DFT results

Task: estimate the PBE0-D3(BJ) on r²SCAN+rVV10 geometries result for the reaction Si-O + HBr → Si-Br + H-O of one molecule with one Si-O bond in a-SiOCN (11 at.% H, Si40O40N18C10H14 supercell) (at one 1.63 Å bond picked for a low transition state, with the attacked Si bonded to 4 O, and the leaving O to 2 Si at an angle of 156° to the bond) (remark: not checked against measurements; the glass is a bond-switching model).
Answer: insertion energy of the intact molecule from the gas phase to a site beside the bond in the empty glass -0.64 eV

Q: What does r²SCAN+rVV10 give for the reaction Ga-O + NH3 → Ga-NH2 + H-O of one molecule with one Ga-O bond in InGaZnO4 in non-crystalline form (at one 1.91 Å bond picked for a low transition state, with the attacked Ga bonded to 5 O, and the leaving O to 2 Ga and 1 In at angles of 104° and 105° to the bond) (remark: not checked against measurements; a learned potential made the glass; other bonds change too; the search is unsure in glasses with a metal)?
A: The insertion energy of the intact molecule from the gas phase to a site beside the bond in the empty glass is -0.87 eV.

Q: What does r²SCAN+rVV10 give for the reaction Si-O + CH3OH → Si-OCH3 + H-O of one molecule with one Si-O bond in HfSiO4 in non-crystalline form (at one 1.59 Å bond picked for a low product, with the attacked Si bonded to 4 O, and the leaving O to 1 Si and 1 Hf at an angle of 103° to the bond) (remark: not checked against measurements; a learned potential made the glass; other bonds change too; the search is unsure in glasses with a metal)?
A: The insertion energy of the intact molecule from the gas phase to a site beside the bond in the empty glass is 0.12 eV.

Q: What does rev-vdW-DF2 on r²SCAN+rVV10 geometries give for the reaction Si-C + HBr → Si-Br + H-C of one molecule with one Si-C bond in hybrid organosilica glass (SiCOH) with CH2 substituted for one in four bridging oxygens (simulation cell Si32C16O48H32) (at one 1.87 Å bond picked for a low transition state, with the attacked Si bonded to 2 O and 2 C, and the leaving C to 2 H and 2 Si at angles of 108°, 108° and 120° to the bond) (remark: not checked against measurements; the glass is a bond-switching model)?
A: The insertion energy of the intact molecule from the gas phase to a site beside the bond in the empty glass is -0.11 eV.

Task: estimate the r²SCAN on r²SCAN+rVV10 geometries result for the reaction Se-Se + H2O → Se-OH + H-Se of one molecule with one Se-Se bond in As2Se3 in non-crystalline form (at one 2.36 Å bond picked as typical, with the attacked Se bonded to 1 Se and 1 As, and the leaving Se to 1 Se and 1 As at an angle of 108° to the bond) (remark: not checked against measurements; a learned potential made the glass).
Answer: insertion energy of the intact molecule from the gas phase to a site beside the bond in the empty glass -0.21 eV

Task: estimate the r²SCAN on r²SCAN+rVV10 geometries result for the reaction Ga-O + H2 → Ga-H + H-O of one molecule with one Ga-O bond in amorphous Ga2O3 (at one 1.87 Å bond picked as typical, with the attacked Ga bonded to 4 O, and the leaving O to 3 Ga at angles of 111° and 121° to the bond) (remark: not checked against measurements; a learned potential made the glass; other bonds change too; the search is unsure in glasses with a metal).
Answer: insertion energy of the intact molecule from the gas phase to a site beside the bond in the empty glass 1.12 eV

Task: estimate the r²SCAN+rVV10 result for the reaction Zn-O + H2 → Zn-H + H-O of one molecule with one Zn-O bond in ZnSnO3 in non-crystalline form (at one 2 Å bond picked for a low transition state, with the attacked Zn bonded to 4 O, and the leaving O to 1 Zn and 2 Sn at angles of 102° and 117° to the bond) (remark: not checked against measurements; a learned potential made the glass; other bonds change too; the search is unsure in glasses with a metal).
Answer: insertion energy of the intact molecule from the gas phase to a site beside the bond in the empty glass 0.55 eV

Q: What does r²SCAN on r²SCAN+rVV10 geometries give for the reaction Si-O + HCl → Si-Cl + H-O of one molecule with one Si-O bond in amorphous Si40O70 cell representing SiOₓ at x = 1.75 (at one 1.63 Å bond picked as typical, with the attacked Si bonded to 4 O, and the leaving O to 2 Si at an angle of 137° to the bond) (remark: not checked against measurements; the glass is a bond-switching model)?
A: The insertion energy of the intact molecule from the gas phase to a site beside the bond in the empty glass is 0.02 eV.

Q: What does PBE0-D3(BJ) on r²SCAN+rVV10 geometries give for the reaction Ge-S + H2 → Ge-H + H-S of one molecule with one Ge-S bond in GeS2 in non-crystalline form (at one 2.33 Å bond picked for a low transition state, with the attacked Ge bonded to 4 S, and the leaving S to 3 Ge at angles of 76° and 81° to the bond) (remark: not checked against measurements; a learned potential made the glass)?
A: The insertion energy of the intact molecule from the gas phase to a site beside the bond in the empty glass is -0.08 eV.

Q: What does r²SCAN on r²SCAN+rVV10 geometries give for the reaction Nb-O + NH3 → Nb-NH2 + H-O of one molecule with one Nb-O bond in Nb2O5 in non-crystalline form (at one 2.05 Å bond picked as typical, with the attacked Nb bonded to 7 O, and the leaving O to 2 Nb at an angle of 110° to the bond) (remark: not checked against measurements; a learned potential made the glass; other bonds change too; the search is unsure in glasses with a metal)?
A: The insertion energy of the intact molecule from the gas phase to a site beside the bond in the empty glass is -0.39 eV.

Task: estimate the PBE0-D3(BJ) on r²SCAN+rVV10 geometries result for the reaction Si-C + H2 → Si-H + H-C of one molecule with one Si-C bond in amorphous Si46N32C26H28 (SiCN:H, [H] = 21 at.%) (at one 2.09 Å bond picked for a low transition state, with the attacked Si bonded to 2 N and 2 C, and the leaving C to 1 H and 3 Si at angles of 101°, 111° and 129° to the bond) (remark: not checked against measurements; the glass is a bond-switching model; this glass's gap and easiest reactions may be those of defects).
Answer: insertion energy of the intact molecule from the gas phase to a site beside the bond in the empty glass 0.65 eV

Task: estimate the rev-vdW-DF2 on r²SCAN+rVV10 geometries result for the reaction Al-O + NH3 → Al-NH2 + H-O of one molecule with one Al-O bond in Al3O3N in non-crystalline form (at one 1.86 Å bond picked as typical, with the attacked Al bonded to 5 O and 1 N, and the leaving O to 3 Al at angles of 129° and 140° to the bond) (remark: not checked against measurements; a learned potential made the glass; other bonds change too; the search is unsure in glasses with a metal; includes a lasting rearrangement of the glass).
Answer: insertion energy of the intact molecule from the gas phase to a site beside the bond in the empty glass 2.18 eV

Q: What does r²SCAN on r²SCAN+rVV10 geometries give for the reaction P-O + H2S → P-SH + H-O of one molecule with one P-O bond in B- and P-doped silica glass with B:P:Si = 3:2:14 (simulated as Si28B6P4O75) (at one 1.58 Å bond picked for a low transition state, with the attacked P bonded to 4 O, and the leaving O to 1 P and 1 Si at an angle of 131° to the bond) (remark: not checked against measurements; the glass is a bond-switching model)?
A: The insertion energy of the intact molecule from the gas phase to a site beside the bond in the empty glass is -0.19 eV.

Task: estimate the r²SCAN+rVV10 result for the reaction Si-O + CH3OH → Si-OCH3 + H-O of one molecule with one Si-O bond in organosilica glass (SiCOH) with equimolar CH3 and Si (model composition Si22C22O33H66) (at one 1.62 Å bond picked as typical, with the attacked Si bonded to 3 O and 1 C, and the leaving O to 2 Si at an angle of 132° to the bond) (remark: not checked against measurements; the glass is a bond-switching model).
Answer: insertion energy of the intact molecule from the gas phase to a site beside the bond in the empty glass -0.56 eV

Task: estimate the r²SCAN+rVV10 result for the reaction Si-O + CH3OH → Si-OCH3 + H-O of one molecule with one Si-O bond in PSG with a 1:8 P:Si atomic ratio (modeled as Si32P4O74) (at one 1.63 Å bond picked for a low transition state, with the attacked Si bonded to 4 O, and the leaving O to 1 P and 1 Si at an angle of 155° to the bond) (remark: not checked against measurements; the glass is a bond-switching model).
Answer: insertion energy of the intact molecule from the gas phase to a site beside the bond in the empty glass -0.55 eV

Task: estimate the PBE0-D3(BJ) on r²SCAN+rVV10 geometries result for the reaction Na-O + NH3 → Na-NH2 + H-O of one molecule with one Na-O bond in Na2Si2O5 in non-crystalline form (at one 2.2 Å bond picked for a low transition state and for a low product, with the attacked Na bonded to 3 O, and the leaving O to 1 Si and 2 Na at angles of 87° and 145° to the bond) (remark: not checked against measurements; a learned potential made the glass; other bonds change too; the search is unsure in glasses with a metal; includes a lasting rearrangement of the glass).
Answer: insertion energy of the intact molecule from the gas phase to a site beside the bond in the empty glass -0.64 eV